1. bare monoclinic HfO2(-111), C atom (bonded to O and 2 C, and to O of the surface) of intact adsorbed acetone, coverage 0.76 per nm²: HSE06 ΔSCF on r2SCAN+rVV10 geometries (remark: not checked against measurements; a bond of the surface opens) core-level C 1s binding-energy shift (relative to C bonded to O and 2 C in gaseous acetone) -1.02 eV